First-principles data

## amorphous InGaZnO4, O atom (bonded to 1 In and 2 Ga; 3.89 Å from the defect) at interstitial H (charge +1; as a hydroxyl; nearest metals Ga at 2.4 Å, Zn at 2.4 Å, Zn at 2.5 Å, Zn at 2.8 Å and Ga at 2.9 Å)
r2SCAN meta-GGA results
remark: not checked against measurements; a learned potential made the glass; without the cell's charged background, about 0.2 eV higher per unit of positive charge; with the core hole its sign may differ
initial-state O 1s core-level binding energy shift relative to the O average in the defect-free film: -0.48 eV
initial-state O 1s core-level shift (CLS) from the same atom's binding energy in the pristine structure: 0.00 eV